DFT results

According to r2SCAN+rVV10, monoclinic ScTiTe4 [#10] has an ε_2^inter(0.5 eV) of 21, an ε_2^inter(0.75 eV) of 11, an ε_2^inter(1 eV) of 11, an ε_2^inter(1.25 eV) of 17, an ε_2^inter(1.5 eV) of 15 and an ε_2^inter(2 eV) of 9.6.

According to r2SCAN, YTa2Ga2 [I4/mmm] has an ε_2^inter(0.5 eV) of 30, an ε_2^inter(0.75 eV) of 13, an ε_2^inter(1 eV) of 11, an ε_2^inter(1.25 eV) of 21, an ε_2^inter(1.5 eV) of 15 and an ε_2^inter(2 eV) of 11.

At the r2SCAN level, tetragonal HfMo2Ga2 [#127] shows an ε_2^inter(0.5 eV) of 37, an ε_2^inter(0.75 eV) of 29, an ε_2^inter(1 eV) of 19, an ε_2^inter(1.25 eV) of 19, an ε_2^inter(1.5 eV) of 20 and an ε_2^inter(2 eV) of 18.

According to r2SCAN, orthorhombic YGaAl2 [#63] has an ε_2^inter(3 eV) of 19 and an ε_2^inter(5 eV) of 7.6.

According to r2SCAN, rhombohedral V3Cr3Si2 [#155] has an ε_2^inter(0.5 eV) of 71, an ε_2^inter(0.75 eV) of 64, an ε_2^inter(1 eV) of 54, an ε_2^inter(1.25 eV) of 45, an ε_2^inter(1.5 eV) of 40 and an ε_2^inter(2 eV) of 38.

According to r2SCAN, FeB-type YPt has an ε_2^inter(3 eV) of 15 and an ε_2^inter(5 eV) of 7.9.

According to r2SCAN, KNa2 [P63/mmc] has an ε_2^inter(3 eV) of 0.18 and an ε_2^inter(5 eV) of 0.06.

According to r2SCAN, tetragonal BaNi2Zn9 [#141] has an ε_2^inter(3 eV) of 13 and an ε_2^inter(5 eV) of 5.3.

According to r2SCAN, monoclinic LaMg3Cu [#11] has an ε_2^inter(3 eV) of 8.0 and an ε_2^inter(5 eV) of 3.5.

According to r2SCAN, tetragonal NbAu3 [#123] has an ε_2^inter(0.5 eV) of 76, an ε_2^inter(0.75 eV) of 53, an ε_2^inter(1 eV) of 35, an ε_2^inter(1.25 eV) of 27, an ε_2^inter(1.5 eV) of 23 and an ε_2^inter(2 eV) of 17.

At the r2SCAN level, hexagonal IrAl6Si2 [#189] shows an ε_2^inter(0.5 eV) of 29, an ε_2^inter(0.75 eV) of 42, an ε_2^inter(1 eV) of 29, an ε_2^inter(1.25 eV) of 21, an ε_2^inter(1.5 eV) of 28 and an ε_2^inter(2 eV) of 37.

According to r2SCAN, La2AgSn [Fm-3m] has an ε_2^inter(3 eV) of 12 and an ε_2^inter(5 eV) of 8.3.

At the r2SCAN level, monoclinic IrBiSb [#14] shows an ε_2^inter(0.5 eV) of 26, an ε_2^inter(0.75 eV) of 27, an ε_2^inter(1 eV) of 26, an ε_2^inter(1.25 eV) of 24, an ε_2^inter(1.5 eV) of 26 and an ε_2^inter(2 eV) of 21.

According to r2SCAN, orthorhombic CaLa2Sn5 [#63] has an ε_2^inter(3 eV) of 16 and an ε_2^inter(5 eV) of 7.5.

At the r2SCAN level, orthorhombic LaCo2Al5 [#71] shows an ε_2^inter(0.5 eV) of 56, an ε_2^inter(0.75 eV) of 40, an ε_2^inter(1 eV) of 28, an ε_2^inter(1.25 eV) of 21, an ε_2^inter(1.5 eV) of 18 and an ε_2^inter(2 eV) of 15.

At the r2SCAN level, BaAg8Zn4 [I4/mmm] shows an ε_2^inter(3 eV) of 3.8 and an ε_2^inter(5 eV) of 4.6.

According to r2SCAN, TaPd3Au [C2/m] has an ε_2^inter(3 eV) of 21 and an ε_2^inter(5 eV) of 8.8.

At the r2SCAN level, rhombohedral Ca4PtAgAu2 [#166] shows an ε_2^inter(3 eV) of 6.7 and an ε_2^inter(5 eV) of 5.2.

At the r2SCAN level, NbNiPd [Pmmn] shows an ε_2^inter(0.5 eV) of 42, an ε_2^inter(0.75 eV) of 36, an ε_2^inter(1 eV) of 32, an ε_2^inter(1.25 eV) of 23, an ε_2^inter(1.5 eV) of 22 and an ε_2^inter(2 eV) of 28.

According to r2SCAN, tetragonal WPdPt6 [#123] has an ε_2^inter(3 eV) of 18 and an ε_2^inter(5 eV) of 6.1.

According to r2SCAN, trigonal Ag3In2SbSe6 [#164] has an ε_2^inter(0.5 eV) of 3.8, an ε_2^inter(0.75 eV) of 1.8, an ε_2^inter(1 eV) of 2.0, an ε_2^inter(1.25 eV) of 5.8, an ε_2^inter(1.5 eV) of 12 and an ε_2^inter(2 eV) of 11.

At the r2SCAN level, tetragonal NiCu5Zn2 [#123] shows an ε_2^inter(3 eV) of 6.5 and an ε_2^inter(5 eV) of 7.5.

According to r2SCAN, hexagonal HfNiP [#194] has an ε_2^inter(3 eV) of 11 and an ε_2^inter(5 eV) of 12.

At the r2SCAN+rVV10 level, trigonal CsKAu2Te2 [#164] shows an ε_2^inter(0.5 eV) of 14, an ε_2^inter(0.75 eV) of 7.8, an ε_2^inter(1 eV) of 5.7, an ε_2^inter(1.25 eV) of 4.5, an ε_2^inter(1.5 eV) of 3.9 and an ε_2^inter(2 eV) of 3.4.

According to r2SCAN, cubic ScZrIrAg [#216] has an ε_2^inter(0.5 eV) of 58, an ε_2^inter(0.75 eV) of 51, an ε_2^inter(1 eV) of 34, an ε_2^inter(1.25 eV) of 25, an ε_2^inter(1.5 eV) of 16 and an ε_2^inter(2 eV) of 10.

According to r2SCAN, tetragonal ZrIr2In7 [#139] has an ε_2^inter(0.5 eV) of 71, an ε_2^inter(0.75 eV) of 40, an ε_2^inter(1 eV) of 24, an ε_2^inter(1.25 eV) of 19, an ε_2^inter(1.5 eV) of 20 and an ε_2^inter(2 eV) of 17.

At the r2SCAN level, Y3Pd2AuIn3 [P-62m] shows an ε_2^inter(0.5 eV) of 18, an ε_2^inter(0.75 eV) of 15, an ε_2^inter(1 eV) of 20, an ε_2^inter(1.25 eV) of 35, an ε_2^inter(1.5 eV) of 30 and an ε_2^inter(2 eV) of 22.

According to r2SCAN, monoclinic Y4RuAl [#15] has an ε_2^inter(0.5 eV) of 72, an ε_2^inter(0.75 eV) of 41, an ε_2^inter(1 eV) of 31, an ε_2^inter(1.25 eV) of 23, an ε_2^inter(1.5 eV) of 20 and an ε_2^inter(2 eV) of 14.

At the r2SCAN level, orthorhombic BaPd2Zn5 [#71] shows an ε_2^inter(3 eV) of 5.2 and an ε_2^inter(5 eV) of 4.3.

According to r2SCAN, trigonal Y2ThRu3 [#164] has an ε_2^inter(0.5 eV) of 48, an ε_2^inter(0.75 eV) of 42, an ε_2^inter(1 eV) of 32, an ε_2^inter(1.25 eV) of 24, an ε_2^inter(1.5 eV) of 17 and an ε_2^inter(2 eV) of 14.

At the r2SCAN level, rhombohedral LaCuAu4In2 [#166] shows an ε_2^inter(3 eV) of 9.3 and an ε_2^inter(5 eV) of 6.1.

According to r2SCAN, tetragonal Sc2CoIr3Si4 [#115] has an ε_2^inter(3 eV) of 13 and an ε_2^inter(5 eV) of 7.0.